r2SCAN gives the F_i–F_i complex in 4H-silicon carbide (4H polytype, charge 0, C1 symmetry, local vibrational mode: the highest of 2, mainly a stretch of Si-F, in a phonon gap) (remark: its lab check passed, but had no case like this) an isotope shift of the harmonic wavenumber (¹³C in place of ¹²C at a nearby C) of -10.0 cm-1.

r2SCAN gives F on O's site next to interstitial H in alpha-quartz SiO2 (P3221) (charge 0, C1 symmetry, local vibrational mode: the 4th highest of 4, a bend or wag of H across its bond to Si, in a phonon gap) (remark: its lab check passed, but had no case like this) a ²⁸Si→³⁰Si isotope shift of the harmonic frequency for one Si atom 1.44 Å from the defect's H of -2.6 cm⁻¹.

r2SCAN predicts that a C_i center in diamond cubic silicon (charge +1, C2v symmetry, local vibrational mode: the highest of 2, mainly a stretch of Si-C) has a change in harmonic wavenumber when the defect's carbon-12 atom is replaced by carbon-13 of -25.1 cm⁻¹ and a ²⁸Si→³⁰Si isotope shift of the harmonic frequency for one Si atom 1.77 Å from the defect's C of -7.5 cm⁻¹.

r2SCAN predicts that the Si_Hf–Sn_Hf complex in baddeleyite-type hafnia (charge -2, C1 symmetry, local vibrational mode: the 3rd highest of 3) (remark: its lab check passed, but had no case like this; the structure may be metastable in r2SCAN; may lie within the host's longitudinal optical band) has a change in harmonic wavenumber when the defect's silicon-28 atom is replaced by silicon-30 of -6.7 cm⁻¹.